First-principles data

Calculations on pyrite-type PtBi2(001) (13.7 Å film) with PET-OMat-S (machine-learned potential) yield a surface energy of 0.39 J/m².